DFT results

formula, system, functional, remark, "change in apparent activation energy relative to the clean surface, both measured from the gas phase [eV]"
reaction Rh(cod)(Cp)* → Rh(cyclo[CH2CH2CHCHCH2CHCHCH])(Cp)* + H* on Rh(111) precovered with 7.6 CO per nm², "1.57 nm² cell, cod: 1,5-cyclooctadiene", RPBE//rev-vdW-DF2, "the barrier may be too high, as the path starts above the reactants' lowest state", -0.27